DFT results

With r²SCAN+rVV10//rev-vdW-DF2, we obtain for the reaction CH2* → CH* + H* on Si-terminated MnP-type RhSi(011) (axes b < a < c) precovered with 12.6 Si per nm² (1.58 nm² cell) (remark: the same calculation in rev-vdW-DF2 missed its lab check on clean surfaces' barriers; the search may have missed a lower arrangement of the layer) a reaction barrier measured from the adsorbed reactant of 1.48 eV, a reverse activation energy relative to the separately adsorbed products of 2.03 eV and a ΔEa,app (covered − clean), with gas-phase reference states of -0.77 eV.

With PBEsol ΔSCF on r²SCAN+rVV10 geometries, we obtain for a C atom (bonded to H and 2 C, and to Si of the surface; one of 2 alike) of intact adsorbed aniline on bare silicon (111) in the adatom and rest-atom (2×2) reconstruction (at a coverage of 0.65/nm²) (remark: the real surface's full reconstruction is left out) a C 1s BE (vs. E_vac of the adsorbate-free surface, one-point calibration to experiment) of 289.20 eV.